[LDA] MgC2 (P42/mnm): calculated lowest direct bandgap = 2.886 eV
[r²SCAN] Ir-Rh-Ni-Al compound IrRhNiAl3 (P3m1, no. 156), point defect Zn_Al (next to 3 Ir, 2 Ni and 3 Rh), 1-in-18 replacement: length of lattice vector a = 4.179 Å, lattice parameter c = 5.126 Å, average distance from the dopant site to its 8 nearest neighbors = 2.586 Å, change in cell volume per atom = -0.039 %
[r2SCAN+SOC] Pt4SSe5Te2 (P3m1, no. 156), point defect As_Se (site 1 of 5), 1-in-15 replacement (remark: doubtful: it includes the strain energy of another functional's geometry): substitution energy E_sub = 0.14 eV
[GGA-PBEsol] calcium copper arsenide (CaCuAs) (P-6m2, no. 187), (11-20) surface, 10.2-Å-thick slab: WF = 3.75 eV